- WFCl3 → WFCl2 + Cl (gas phase): ωB97M-V//ωB97X-D3(BJ) (remark: not checked against measurements) BDE at 0 K 3.78 eV
- the gas-phase dissociation NEtMe2 → NEtMe + CH3, parent molecule: ethyldimethylamine: B2GP-PLYP-D3(BJ)//ωB97X-D3(BJ) (remark: not checked against measurements) BDE at 0 K 3.15 eV